Calculated properties

rev-vdW-DF2 gives Cd4GeS5 (I4/mmm) (in the Cd4SnS5 lattice) a N(E) within ~0.2 eV of E_F of 0.062 states/eV per atom.
r²SCAN gives TaTiN2 (Cmc21) a N(E) within ~0.2 eV of E_F of 0.609 states/eV per atom.
BLYP predicts that TiPdNiSi (F-43m) has a N(E) within ~0.2 eV of E_F of 0.625 states/eV per atom and a mean Fermi speed of 3.234 10⁵ m/s.
MGGAC gives La2MnCoSi6 (Amm2) (under biaxial strain of -1.5% in the (001) plane) a N(E) within ~0.2 eV of E_F of 0.412 states/eV per atom.
r²SCAN gives Mg2Si3 (Pnnm) (remark: doubtful) a N(E) within ~0.2 eV of E_F of 0.431 states/eV per atom.
r2SCAN+SOC gives ordered Sn0.25Si0.25Ge0.5 (Fmm2) a N(E) within ~0.2 eV of E_F of 0.022 states/eV per atom.
rSCAN gives TaNbC2 (Pmmn) a N(E) within ~0.2 eV of E_F of 0.316 states/eV per atom.
LAK gives BePb2S3 (Immm) a N(E) within ~0.2 eV of E_F of 0.038 states/eV per atom.
AM05 predicts that orthorhombic VIr (-2.4% strain applied along the [010] axis) has a N(E) within ~0.2 eV of E_F of 0.660 states/eV per atom and a mean Fermi speed of 2.812 10⁵ m/s.
DFT-LDA gives AgSbSn2 (P4/mmm) a N(E) within ~0.2 eV of E_F of 0.520 states/eV per atom and a mean Fermi speed of 9.474 10⁵ m/s.
r²SCAN predicts that CdSiAs2 (cadmium silicon arsenide) (P-4m2) has a N(E) within ~0.2 eV of E_F of 0.056 states/eV per atom.
r2SCAN-L predicts that MgLu3C (Pm-3m) (on the lattice of MgY3C) has a N(E) within ~0.2 eV of E_F of 0.908 states/eV per atom.